DFT results

Q: What does PET-OMAD-S (machine-learned potential) give for BeHg5Se4Te2 in P3m1?
A: The volume per atom is 29 A^3/atom.

Q: What does PET-OMat-S (machine-learned potential) give for KRb3Sr4As4 in I4mm?
A: The volume per atom is 40 A^3/atom.